Simulation summary

Crystal	System	Theory	Remark	Highest harmonic wavenumber of the defect's atoms, with the host held [cm-1]	Bader charge of that N [e]
substitutional nitrogen impurity (N_O) in amorphous In-Ga-Zn-O of composition In:Ga:Zn = 3:1:1	charge -1, as a nitride ion, with N bonded to Zn at 1.91 Å, Zn at 1.97 Å, Zn at 2.00 Å, In at 2.06 Å	r²SCAN	a learned potential made the glass; in a larger cell the conduction band may take its electrons	673	-1.46